{"compound": "a-SiO2 with a surface OH coverage of 4.1 per nm²", "system": "reaction O-H* + MoO2Cl2 → O-MoO2Cl* + HCl at a full inhibitor layer of 2,2,6,6-tetramethyl-3,5-heptanedione (enol) (bound by Hthd + OH* → C11H19O2* + H2O; 1.4 per nm²), less one molecule per cell,, 1.45 nm² supercell", "method": "r²SCAN+rVV10", "remark": "one patch of a glass that a learned potential made; the slab has a lower form", "Bader charge of the reacting O atom at the transition state [e]": -1.42, "Bader charge of the reacting H atom at the transition state [e]": 0.52, "Bader charge of the reacting Mo atom at the transition state [e]": 2.62, "Bader charge of the reacting Cl atom at the transition state [e]": -0.56}
{"compound": "amorphous HfO2 with 6.7 OH per nm²", "system": "reaction O-H* + HfCpCl3 → O-HfCl3* + CpH (HfCpCl3 = trichloro(cyclopentadienyl)hafnium), 1.19 nm² cell", "method": "r²SCAN+rVV10", "remark": "one patch of a glass that a learned potential made", "Bader charge of the reacting O atom at the transition state [e]": -1.27, "Bader charge of the reacting H atom at the transition state [e]": 0.40, "Bader charge of the reacting Hf atom at the transition state [e]": 2.56}
{"compound": "a-Ta2O5 with a surface OH coverage of 4.7 per nm²", "system": "reaction O-H* + Hf(MeCp)2Me2 → O-Hf(MeCp)2Me* + CH4 (Hf(MeCp)2Me2 = dimethylbis(methylcyclopentadienyl)hafnium), 1.27 nm² supercell", "method": "r²SCAN+rVV10", "remark": "one patch of a glass that a learned potential made; the saddle covers only part of the step; the slab has a lower form", "Bader charge of the reacting O atom at the transition state [e]": -1.15, "Bader charge of the reacting H atom at the transition state [e]": 0.50, "Bader charge of the reacting Hf atom at the transition state [e]": 2.17, "Bader charge of the reacting C atom at the transition state [e]": -0.51}
{"compound": "TiN(111) with θ(O) = 1 at the next N sites and θ(H) = 1/3 on top of the O", "system": "reaction O-H* + Ru(EtCp)(NC4H4) → O-Ru(EtCp)* + pyrrole (Ru(EtCp)(NC4H4) = (ethylcyclopentadienyl)(pyrrolyl)ruthenium), 0.93 nm² supercell", "method": "r²SCAN+rVV10", "remark": "an unconfirmed saddle", "Bader charge of the reacting O atom at the transition state [e]": -1.29, "Bader charge of the reacting H atom at the transition state [e]": 0.49, "Bader charge of the reacting Ru atom at the transition state [e]": 0.78, "Bader charge of the reacting N atom at the transition state [e]": -1.31}
{"compound": "Cu2O(100) slab with 5.6 bridge-bonded OH per nm² (native Cu oxide model)", "system": "reaction O-H* + HfCl4 → O-HfCl3* + HCl, 1.43 nm² supercell", "method": "r²SCAN+rVV10", "Bader charge of the reacting O atom at the transition state [e]": -1.22, "Bader charge of the reacting H atom at the transition state [e]": 0.40, "Bader charge of the reacting Hf atom at the transition state [e]": 2.52, "Bader charge of the reacting Cl atom at the transition state [e]": -0.40}
{"compound": "OH-terminated β-Ga2O3(010) with 5.8 terminal OH/nm² plus 5.8 bridging OH/nm²", "system": "reaction O-H* + ZrCl4 → O-ZrCl3* + HCl (first ligand exchange), 1.37 nm² surface cell", "method": "r²SCAN+rVV10", "remark": "other bonds change too", "Bader charge of the reacting O atom at the transition state [e]": -1.26, "Bader charge of the reacting H atom at the transition state [e]": 0.43, "Bader charge of the reacting Zr atom at the transition state [e]": 2.55, "Bader charge of the reacting Cl atom at the transition state [e]": -0.48}
{"compound": "bare (0001) face of ruthenium", "system": "reaction [C5H6O2]H* + Ru(EtCp)(dmpd) → [C5H6O2]Ru(EtCp)* + Hdmpd (Ru(EtCp)(dmpd) = (2,4-dimethylpentadienyl)(ethylcyclopentadienyl)ruthenium) at a full inhibitor layer of acetylacetone (enol) (bound by Hacac → C5H7O2* + ½ H2; 2.5 per nm²), 1.57 nm² supercell", "method": "r²SCAN+rVV10", "Bader charge of the reacting O atom at the transition state [e]": -1.17, "Bader charge of the reacting H atom at the transition state [e]": 0.48, "Bader charge of the reacting Ru atom at the transition state [e]": 0.79, "Bader charge of the reacting C atom at the transition state [e]": -0.18}
{"compound": "W(110), with half a layer of O in threefold hollows (2×1)", "system": "etch step *W + *OH + HF(g) → *W-F + H2O(g) (HF turning OH into H2O; once the site has reacted with 1 HF), 1.13 nm² surface cell", "method": "r²SCAN+rVV10", "Bader charge of the reacting O atom at the transition state [e]": -1.20, "Bader charge of the reacting F atom at the transition state [e]": -0.76, "Bader charge of the reacting H atom at the transition state [e]": 0.75}
{"compound": "amorphous MoO3, OH coverage 4.1 nm⁻² (native MoOx model)", "system": "reaction Ru(tmm)(CO)3 → Ru(tmm)(CO)2* + CO (Ru(tmm)(CO)3 = tricarbonyl(trimethylenemethane)ruthenium), 1.46 nm² supercell", "method": "r²SCAN+rVV10", "remark": "its electronic state is in doubt; may be too low, as electrons probably enter the slab's coarsely sampled conduction band; one patch of a glass that a learned potential made", "Bader charge of the reacting O atom at the transition state [e]": -0.84, "Bader charge of the reacting Ru atom at the transition state [e]": 0.94, "Bader charge of the reacting C atom at the transition state [e]": 1.15}
{"compound": "a-Al2O3 with a surface OH coverage of 7.2 per nm²", "system": "reaction O-H* + AlMe2(OiPr) → O-AlMe(OiPr)* + CH4 (AlMe2(OiPr) = isopropoxodimethylaluminium) at a full inhibitor layer of (dimethylamino)trimethylsilane (bound by SiMe3(NMe2) + H* → SiC3H9* + C2H7N; 2.7 per nm²), 1.11 nm² supercell", "method": "r²SCAN+rVV10", "remark": "one patch of a glass that a learned potential made; the slab has a lower form", "Bader charge of the reacting O atom at the transition state [e]": -1.59, "Bader charge of the reacting H atom at the transition state [e]": 0.49, "Bader charge of the reacting Al atom at the transition state [e]": 2.48, "Bader charge of the reacting C atom at the transition state [e]": -0.68}
{"compound": "disordered RuO2 layer on Ru(0001), with 3.8 OH per nm² (a model of ruthenium's native oxide)", "system": "reaction O-H* + SiMe2(NMe2)2 → O-SiMe2(NMe2)* + HNMe2 (SiMe2(NMe2)2 = bis(dimethylamino)dimethylsilane), 1.57 nm² cell", "method": "r²SCAN+rVV10", "remark": "its electronic state is in doubt; one patch of a glass that a learned potential made", "Bader charge of the reacting O atom at the transition state [e]": -1.02, "Bader charge of the reacting H atom at the transition state [e]": 0.47, "Bader charge of the reacting Si atom at the transition state [e]": 3.02, "Bader charge of the reacting N atom at the transition state [e]": -1.33}
{"compound": "OH-terminated amorphous InGaZnO4 (6.9 OH/nm²)", "system": "reaction O-H* + O-SiH3* → (O)2SiH2* + H2 (later ligand exchange; following O-H* + SiH3(NiPr2) → O-SiH3* + HNiPr2; the grafted Si is bonded to one O of the surface), 1.16 nm² surface cell", "method": "r²SCAN+rVV10", "remark": "one patch of a glass that a learned potential made", "Bader charge of the reacting O atom at the transition state [e]": -1.43, "Bader charge of the reacting Si atom at the transition state [e]": 3.01}
{"compound": "hydroxylated m-ZrO2(-111), bridging OH coverage 4.5 nm⁻²", "system": "reaction O-H* + Ru(tmm)(CO)3 → O-Ru(CO)3(tmm·H)* (Ru(tmm)(CO)3 = tricarbonyl(trimethylenemethane)ruthenium) at a full inhibitor layer of (dimethylamino)trimethylsilane (bound by SiMe3(NMe2) + H* → SiC3H9* + C2H7N; 3.0 per nm²), less one molecule per cell,, 1.33 nm² supercell", "method": "r²SCAN+rVV10", "Bader charge of the reacting O atom at the transition state [e]": -1.17, "Bader charge of the reacting H atom at the transition state [e]": 0.42, "Bader charge of the reacting Ru atom at the transition state [e]": 1.09, "Bader charge of the reacting C atom at the transition state [e]": -0.24}
{"compound": "amorphous TiO2 with 4.1 OH per nm²", "system": "reaction [C4H11O3P]* + Ru(tmm)(CO)3 → [C4H11O3P]Ru(tmm)(CO)2* + CO (Ru(tmm)(CO)3 = tricarbonyl(trimethylenemethane)ruthenium) at a full inhibitor layer of butylphosphonic acid (bound by BuPO3H2 + OH* → PC4H10O3* + H2O; 3.4 per nm²), 1.46 nm² cell", "method": "r²SCAN+rVV10", "remark": "an unconfirmed saddle; one patch of a glass that a learned potential made", "Bader charge of the reacting O atom at the transition state [e]": -1.46, "Bader charge of the reacting Ru atom at the transition state [e]": 0.87, "Bader charge of the reacting C atom at the transition state [e]": 1.16}